Calculated properties

HISS+SOC run on CaMg₅Se₆(010) slab (C2/m, #12), 17.6 Å thick layer finished: calculated band gap = 2.26 eV
vdW-DF3-opt1 run on Ca₂Pd₃Ga (R3̄m, #166), Ta atom occupying a Ca lattice site (Ta_Ca), 25% Ta-doped finished: density of states within about 0.4 eV of the Fermi level = 0.672 states/eV per atom
PET-OMAD-S (machine-learned potential) run on mitrofanovite Pt3Te4 (R-3m), N substituting for Te (site 2 of 2), 1 in 16 finished: substitution energy = 3.21 eV
mBEEF run on LiCNS (Pnma), neutral S vacancy, 32-atom cell, from the pure elements (remark: doubtful: it includes the strain energy of another functional's geometry) finished: formation energy = 1.05 eV
SG4 run on CoPdGe₂Si₂ (R3m, #160), Al atom occupying a Si lattice site (Al_Si) (4-fold site), 1 out of 8 (remark: doubtful: it includes the strain energy of another functional's geometry) finished: substitution energy = -0.37 eV
DFT (PBEsol) run on ordered In₀.₂₅Ga₀.₇₅P₀.₅As₀.₅(010) slab (Cm, #8), 10.0 Å thick layer finished: surface energy = 0.72 J/m²
HSE06 hybrid DFT run on Nb₃MoCo₄Si₄ (Pm, #6) finished: density of states within about 0.4 eV of the Fermi level = 0.307 states/eV per atom, energy of mixing from NbCoSi and MoCoSi in the Pnma structure = -3.540 meV/atom
PET-MAD-S 1.6 (machine-learned potential) run on La₆Cu₃Zn₁₀In₂Ga₉ (P2, #3), dopants on nearby sites finished: interaction energy of the pair (negative for attraction) = 0.127 eV
r2SCAN+D3(BJ) run on Ti₂VSe₆ (C2/m, #12) finished: formation energy = -1.13 eV per atom
DFT (PBEsol) run on Cs2K2CdP2 (R-3m) (remark: without LO-TO splitting) finished: highest zone-center phonon = 344 cm⁻¹
optPBE-vdW run on La₅Sn₃Br (P6₃/mcm, #193) finished: density of states within about 0.4 eV of the Fermi level = 0.858 states/eV per atom
HSE06 hybrid DFT run on ordered BeSiP₁.₅As₀.₅ (C2, #5), Te atom occupying an As lattice site (Te_As), 1 out of 6 finished: calculated widest gap near the Fermi level = 1.509 eV, calculated gap between filled and empty levels = 0.000 eV